DFT results

With GGA-PBE, we obtain for P incorporated on the C sublattice in Al₂CS (R3m) (under -2% of biaxial strain in the (0001) plane (on the ordered crystal's own axes), 1 in 7) a substitution energy of -0.17 eV.
Calculations on a neutral Si vacancy in TaSi₂ (P3₂12) (27-atom cell, Ta-rich) with MACE-MPA-0 (machine-learned potential) yield a defect formation energy of 1.13 eV.
With DFT-LDA, we obtain for ZrSn₂GeO₈ (I4̄) a volume of 10.6 Å³/atom.
With GGA-PBE, we obtain for the (010) surface of TiSiO4 (Cmmm) (9.5 Å film) an electron affinity of 6.77 eV.
Calculations on HfTiSi₂ (100) (Pmn2₁) (5.5 Å film) with GGA-PBE (remark: doubtful: it includes the strain energy of another functional's geometry) yield a surface energy of 1.85 J/m2.
With GGA-PBEsol, we obtain for HfTiO4 (I41/a) a volume of 10.5 Å³/atom.
With GGA-PBE, we obtain for Hg₂PBr (112̄0) (R3m) (6.5 Å film) a computed smallest direct gap of 1.861 eV.
Calculations on ScAlN₂ (112̄0) (P3m1) (5.0 Å film) with vdW-DF-C09 yield an ionization energy of 4.24 eV.
With SCAN, we obtain for Sc incorporated on the Ca sublattice in CaIn₂ (P6₃/mmc) (1 in 12) a density of states within about 0.4 eV of the Fermi level of 0.222 states/eV per atom.
With MACE-MPA-0 (machine-learned potential), we obtain for ZnAl₂O₄ spinel an energy of formation of -2.78 eV/atom. As measured, ZnAl2O4 (Fd-3m) has a formation enthalpy of -2071.1 kJ/mol (cubic, 298 K).
Calculations on La₃BiAl₄O₁₂ (Im3̄m) with r²SCAN (remark: doubtful) yield a hole mass (harmonic mean over directions) of 1.489 m_e.
With MACE-MPA-0 (machine-learned potential), we obtain for a two-dimensional crystal of CoIrCl₆ (C2) (1 layer) (remark: doubtful: it includes the strain energy of another functional's geometry) an energy of formation of -0.64 eV/atom.
With MACE-MPA-0 (machine-learned potential), we obtain for a neutral O vacancy (site 3 of 3) in orthorhombic tridymite (SiO₂) (C222₁) (36-atom cell, O-rich) a defect formation energy of 5.69 eV.
With r²SCAN, we obtain for K₂NaAlF₆ (Fm3̄m) an energy of formation of -3.47 eV/atom.
With GGA-PBE, we obtain for a sheet of BiSbTe3 a lattice constant a of 4.370 Å and a height between the outermost atoms of 7.497 Å.
Calculations on a neutral Zr vacancy in ZrPtSi₂ (Pmc2₁) (32-atom cell) with GGA-PBEsol yield a mean outward shift of the defect site's first shell of neighbours of -0.071 Å and a largest shift of a host atom of 0.317 Å.
Calculations on InAl₂P₃ (112̄0) (P3m1) (4.0 Å film) with r²SCAN yield a computed smallest direct gap of 2.632 eV.
Calculations on Zn substituting for Ga (site 3 of 4) in InGaSe2 (Pm) (1 in 8) with r2SCAN+D4 yield a computed widest gap near the Fermi level of 0.709 eV and a computed gap between filled and empty levels of 0.000 eV.
With GGA-PBE, we obtain for Si₂CGe (112̄0) (P3m1) (8.5 Å film) (remark: doubtful) a density of states within about 0.2 eV of the Fermi level of 0.166 states/eV per atom.
With GGA-PBEsol, we obtain for HfZr₂TiN₂ (010) (Amm2) (3.8 Å film) a mean distance to the nearest neighbour of 2.129 Å, a distance between the film's outermost nuclei of 2.858 Å and a shortest distance between two atoms of 2.088 Å.
With r²SCAN, we obtain for a two-dimensional crystal of TiSe₂ an ionization energy of 6.51 eV.
Calculations on a neutral In-on-Sc antisite defect in Sc₃InN₄ (Pm3̄m) (32-atom cell) with mBJ yield a computed widest gap near the Fermi level of 1.402 eV and a computed gap between filled and empty levels of 1.402 eV.
With PET-MAD-S 1.6 (machine-learned potential), we obtain for In3Ga2Te3Se2 (C2/m) a bulk modulus of 45 GPa.
Calculations on HfZrO₄ (010) (Pc) (10.1 Å film) with DFT-LDA yield an electron affinity of 3.86 eV.